monoclinic YHOSe (space group P21/m, monoclinic), (001) biaxial strain, ε = -4.5% by r²SCAN => ΔE vs. the undeformed cell 30.82 meV/atom, mean in-plane stress σ∥ (positive = tensile) -6.689 GPa